gaseous Ru(C4H6)(CO)2, name: (butadiene)dicarbonylruthenium by binary-encounter-Bethe (BEB) theory on G0W0 levels//ωB97X-D3(BJ) (remark: not checked against measurements) => Maxwellian EII rate coefficient at kT_e = 2 eV 9.9e-16 m³/s, Maxwellian EII rate coefficient at kT_e = 3 eV 6.3e-15 m³/s, Maxwellian EII rate coefficient at kT_e = 5 eV 3.5e-14 m³/s, Maxwellian EII rate coefficient at kT_e = 10 eV 1.7e-13 m³/s
gaseous Co(CO)(NO)(NMe3), name: carbonyl(nitrosyl)(trimethylamine)cobalt by binary-encounter-Bethe (BEB) theory on Hartree-Fock orbitals with an ωB97M-V threshold (remark: not checked against measurements; its ionization threshold is unsure; spin-contaminated) => Maxwellian EII rate coefficient at kT_e = 2 eV 4.6e-16 m³/s, Maxwellian EII rate coefficient at kT_e = 3 eV 2.9e-15 m³/s, Maxwellian EII rate coefficient at kT_e = 5 eV 1.8e-14 m³/s, Maxwellian EII rate coefficient at kT_e = 10 eV 9.9e-14 m³/s